First-principles data

When Zr substituting for Sn in NiAs-type IrSn (P63/mmc) (6.25% Zr) is calculated with r2SCAN-L, the density of states N(E) averaged over approximately E$_{F}$ ± 0.4 eV is 0.443 states/eV per atom.
When La$_{2}$YIn$_{3}$Se$_{4}$S$_{2}$ (P$\bar{1}$) is calculated with HSE06, the calculated density is 5.055 g/cm^3, the average nearest-neighbor distance is 2.924 Å, the cell parameter a is 7.344 Å, the b-axis lattice constant is 7.368 Å, the lattice parameter c is 8.010 Å and the average distance from S to its 6 nearest neighbors is 3.099 Å.
When the Pt$_{3}$NiAl$_{5}$(11$\bar{2}$0) surface (P3m1) (6.2 Å thick layer) is calculated with PBEsol, the density of states N(E) averaged over approximately E$_{F}$ ± 0.2 eV is 0.547 states/eV per atom.
When Ag2CdGeSe2Te2 (Fmm2) is calculated with PBEsol, the bulk modulus is 51 GPa.
When Mg$_\text{Y}^{×}$ in MgY$_{3}$N (Pm$\bar{3}$m) (40 atoms per supercell) is calculated with r2SCAN, the density of states N(E) averaged over approximately E$_{F}$ ± 0.4 eV is 0.721 states/eV per atom.
We ran PET-OMat-S (machine-learned potential) on Mg3BeC4N8 (I222) and found that its transverse acoustic velocity v$_{T}$ in polycrystalline form is 3.121 km s⁻¹ and its Θ$_{D}$ (elastic) is 447.0 K.
We ran HSE03+SOC on the RbSr$_{2}$TaO$_{5}$(010) surface (Immm) (9.4 Å thick layer) and found that its computed min. direct gap is 2.343 eV.
When a free-standing 2D crystal of digallium pentatelluride (Ga$_{2}$Te$_{5}$) (Cmc2$_{1}$) (1L) is calculated with r2SCAN+D3(BJ), the cleavage energy E$_{cl}$ is 0.30 J/m2.
When Ag$_\text{Ni}$ (next to 3 Al, 1 Cu, 3 Ni and 4 Ti) in Ti$_{2}$Ni$_{3}$CuAl$_{2}$ (P3m1) (1 in every 12 substituted) is calculated with HSE06, the density of states N(E) averaged over approximately E$_{F}$ ± 0.4 eV is 0.364 states/eV per atom.
We ran r2SCAN on a neutral Se-on-W antisite (site 2 of 3) in NbW3SSe7 (Pm) (24-atom cell) and found that its density of states N(E) averaged over approximately E$_{F}$ ± 0.4 eV is 0.442 states/eV per atom.
We ran HSE06 on a neutral Si interstitial in SnSi11 (P31m) (36-atom cell) and found that its computed maximum gap around the Fermi energy is 0.551 eV and its computed electronic gap between occupied and empty levels is 0.000 eV.
We ran PBEsol on the Ga$_{2}$Ge$_{2}$O$_{7}$(010) surface (P2$_{1}$/c) (4.9 Å thick layer) and found that its E$_{surf}$ is 0.78 J/m2.
We ran LDA on Co$_\text{Ni}$ in CeNi$_{2}$Ge$_{2}$ (I4/mmm) (25% Co doping) and found that its density of states N(E) averaged over approximately E$_{F}$ ± 0.4 eV is 2.083 states/eV per atom, its spin polarisation near the Fermi level is 9.86 %, its net μ$_{spin}$ per cell is 1.474 μ_B and its maximum spin magnetic moment on a single atom is 0.707 μ_B.
We ran r2SCAN+D3(BJ) on a free-standing 2D crystal of La$_{2}$SeF$_{2}$Cl$_{2}$ (R$\bar{3}$m) (2 layers thick) and found that its cleavage energy E$_{cl}$ is 0.23 J/m2.
When CaLaNi4Ge2 (P-6m2) is calculated with r2SCAN, the cell parameter a is 4.085 Å, the lattice parameter c is 9.813 Å, the calculated density is 6.546 g/cm^3, the average nearest-neighbor distance is 2.507 Å and the shortest nearest-neighbor distance is 2.386 Å.
When the V$_{5}$Cr$_{4}$(110) surface (I4/mmm) (12.3 Å thick layer) is calculated with mBEEF, the E$_{vac}$ − E$_{F}$ is 4.83 eV.